HfZrGa (space group Fmmm), at 600 K by DFT (r2SCAN) (remark: metallic, and in good metals electrons carry most of the heat; the lattice part leaves out scattering by electrons, so may be too high) => κL 3.8 W/(m K), isotope-pure lattice thermal conductivity (LTC) 3.9 W/(m K), lattice thermal conductivity at a crystallite size of 100 nm 2.9 W/(m K), lattice thermal diffusivity αL 1.9 mm²/s, isochoric heat capacity Cv 2.06 MJ/(m³ K), heat-capacity-weighted phonon–phonon linewidth in per cent of frequency 1.5
GaScS3 (space group Pnma, No. 62), at 600 K by DFT (r2SCAN) => κL 4.4 W/(m K), isotope-pure lattice thermal conductivity (LTC) 4.4 W/(m K), lattice thermal conductivity at a crystallite size of 100 nm 2.9 W/(m K), lattice thermal diffusivity αL 2.5 mm²/s, isochoric heat capacity Cv 1.74 MJ/(m³ K), heat-capacity-weighted phonon–phonon linewidth in per cent of frequency 2.8